At the r2SCAN+rVV10 level, monoclinic Cl3GaK (P2_1/c) shows a nearest-neighbour Ga–Cl distance of 2.22 Å and a nearest-neighbour K–Cl distance of 3.13 Å.

According to r2SCAN, tetragonal C2MnRuY (I-4m2) (remark: metallic, and in good metals electrons carry most of the heat) has a ratio of bulk modulus to shear modulus of 3.04, a longitudinal speed of sound of 5.68 km s⁻¹, a S-wave velocity VS of 2.72 km s⁻¹, an average speed of sound of 3.06 km s⁻¹, a Debye temperature of 389 K and a minimum lattice thermal conductivity of 1.1 W/(m K).